Crystal  Space group  System  Theory  Remark  Average electron effective mass [m₀]
MoSe₆W₂  P6̄m2  under biaxial strain of +0.75% in the (0001) plane  HSE06+D3  doubtful  0.65